{"compound": "ordered Ga₀.₂₅Al₀.₇₅As", "space_group": "P3̄m1", "method": "GFN1-xTB (tight binding)", "remark": "doubtful: it relaxed to a cell whose proportions differ from the given one's by over 8%", "volume [Å³ per atom]": 17.5}
{"compound": "ordered GaP₀.₇₅As₀.₂₅", "space_group": "P3m1", "system": "+1% biaxial strain in the (11-20) plane", "method": "DFT-PBEsol", "computed smallest direct gap [eV]": 0.904}
{"compound": "Y2ScAl6", "space_group": "P6/mmm", "method": "PET-OMAD-S (machine-learned potential)", "formation energy [eV per atom]": -0.46}
{"compound": "Zn₃HgMg₂S₆", "space_group": "P3m1", "method": "DFT-HSE06", "volume [Å³ per atom]": 21.8}
{"compound": "In₃Al₂As₃Bi₂", "space_group": "R3m", "method": "DFT-PBEsol", "elastic constant C44 [GPa]": 19.57, "Poisson's ratio (Hill average)": 0.295, "longitudinal speed of sound in a polycrystal [km/s]": 3.717, "transverse speed of sound in a polycrystal [km/s]": 2.004, "elastic Debye temperature [K]": 215.3}
{"compound": "Hg₃Mg₂STe₄", "space_group": "R3m", "method": "DFT-PBEsol", "shear modulus (Hill average) [GPa]": 11.98, "Young's modulus (Hill average) [GPa]": 32.74, "elastic constant C11 [GPa]": 61.06, "elastic constant C12 [GPa]": 32.89, "elastic constant C13 [GPa]": 28.61, "elastic constant C33 [GPa]": 65.35}
{"compound": "rhombohedral AlPrO₃", "method": "DFT-r2SCAN", "magnetic moment [μB per atom]": 0.40}
{"compound": "Hf₃SSe₃Te₂", "space_group": "P3m1", "method": "r2SCAN+rVV10", "formation energy [eV per atom]": -1.40}
{"compound": "CdMgSi₂As₄", "space_group": "I4̄", "method": "DFT-PBEsol", "remark": "doubtful", "mean electronic relative permittivity": 11.86, "mean lattice thermal conductivity at 300 K [W/(m K)]": 7.590, "lattice thermal conductivity across the c axis at 300 K [W/(m K)]": 7.861, "lattice thermal conductivity along the c axis at 300 K [W/(m K)]": 7.049, "mean lattice thermal conductivity at 300 K with a single isotope of each element [W/(m K)]": 7.706, "long-wavelength refractive index (mean over directions)": 3.443}
{"compound": "BeSe", "space_group": "P3̄m1", "method": "SevenNet-l3i5+D3(BJ) (machine-learned potential)", "lowest optical phonon at the zone centre (negative if imaginary) [cm⁻¹]": 80.97}
{"compound": "Ga₂InAlN₂As₂", "space_group": "Pm", "method": "rMS-RPBEl", "computed band gap [eV]": 0.00}
{"compound": "YTaN2O", "space_group": "Pmc21", "method": "DFT-r2SCAN", "lowest optical phonon at the zone centre (negative if imaginary) [cm⁻¹]": 90.94}
{"compound": "Zn₂Sn₂MgO₅", "space_group": "R3m", "method": "DFT-r2SCAN", "volume [Å³ per atom]": 14.3}
{"compound": "AlFeMn₂", "space_group": "P4/mmm", "system": "on the lattice of Mn2FeGa", "method": "LDA (VWN)", "density of states within about 0.2 eV of the Fermi level [states/eV per atom]": 0.881, "mean Fermi velocity [10⁵ m/s]": 2.508, "spin polarisation near the Fermi level [%]": 17.83, "largest spin moment on one atom [μB]": 1.735}
{"compound": "ordered Sn₀.₁₂₅Si₀.₈₇₅", "space_group": "Cm", "system": "-1.6% biaxial strain in the (001) plane", "method": "GFN1-xTB (tight binding)", "lowest optical phonon at the zone centre (negative if imaginary) [cm⁻¹]": 51.96}
{"compound": "ordered HgAs₁.₂₅P₀.₇₅", "space_group": "P1", "method": "DFT-PBEsol", "remark": "doubtful", "mean electronic relative permittivity": 16.02, "long-wavelength refractive index (mean over directions)": 4.003}
{"compound": "PtLaGe₂Si", "space_group": "I4mm", "system": "on the lattice of LaNiGe2Si", "method": "MS0", "computed band gap [eV]": 0.00}
{"compound": "ZnMg₅Te₆", "space_group": "P3̄1m", "system": "-1% uniaxial strain along [0001]", "method": "DFT-r2SCAN", "energy relative to the unstrained cell [meV/atom]": 0.713, "uniaxial stress, positive in tension [GPa]": -0.883}
{"compound": "ordered Mg₀.₂Zn₀.₈S", "space_group": "I4̄", "method": "DFT-r2SCAN", "density [g/cm³]": 3.673, "mean distance to the nearest neighbour [Å]": 2.346, "lattice constant a [Å]": 8.605, "lattice constant c [Å]": 5.448, "mean distance from the S site to its 4 nearest neighbours [Å]": 2.358}
{"compound": "In₃AsS₃", "space_group": "Cm", "system": "+1.5% uniaxial strain along [001]", "method": "DFT-PBEsol", "computed band gap [eV]": 0.20}
{"compound": "Al₃NiTa₂", "space_group": "P6₃/mmc", "method": "rev-vdW-DF2", "density of states within about 0.4 eV of the Fermi level [states/eV per atom]": 0.455}
{"compound": "PdMoTi₄", "space_group": "P4/mmm", "method": "DFT (LDA)", "density of states within about 0.2 eV of the Fermi level [states/eV per atom]": 1.284}
{"compound": "HfSiC₂", "space_group": "P6₃mc", "method": "PET-OMAD-S+D3(BJ) (machine-learned potential)", "lowest optical phonon at the zone centre (negative if imaginary) [cm⁻¹]": 48.03}
{"compound": "ordered Mg₀.₅Hg₀.₅S", "space_group": "R3m", "method": "DFT-PBEsol", "elastic constant C13 [GPa]": 40.95, "elastic constant C33 [GPa]": 87.26, "elastic constant C44 [GPa]": 14.24, "Poisson's ratio (Hill average)": 0.371, "longitudinal speed of sound in a polycrystal [km/s]": 4.013, "transverse speed of sound in a polycrystal [km/s]": 1.816}
{"compound": "InIr₇", "space_group": "Fm3̄m", "method": "DFT-HSE06", "remark": "doubtful", "density of states within about 0.2 eV of the Fermi level [states/eV per atom]": 0.720}
{"compound": "Al₂CuAgS₂Te₂", "space_group": "C2", "method": "DFT-HSE06", "formation energy [eV per atom]": -0.67}
{"compound": "NbKSe₂", "space_group": "P6₃/mmc", "method": "DFT-r2SCAN", "formation energy [eV per atom]": -1.18}
{"compound": "Zn₅HgS₄Te₂", "space_group": "R3", "system": "+1.5% shear strain between [11-20] and [0001]", "method": "Stillinger-Weber (force field)", "lowest optical phonon at the zone centre (negative if imaginary) [cm⁻¹]": 72.73}
{"compound": "Zr2CrPt", "space_group": "Cmmm", "method": "DFT-HSE06", "magnetic moment [μB per atom]": 0.48}
{"compound": "AlNi₆Zr", "space_group": "P4/mmm", "method": "HISS", "computed band gap [eV]": 0.00}
{"compound": "MgNb2Ni3", "space_group": "P4/mmm", "system": "-1.6% biaxial strain in the (001) plane", "method": "DFT-HSE06", "volume [Å³ per atom]": 13.5}
{"compound": "MnCaBr₅Cl", "space_group": "P1", "method": "DFT (LDA)", "largest spin moment on one atom [μB]": 2.986}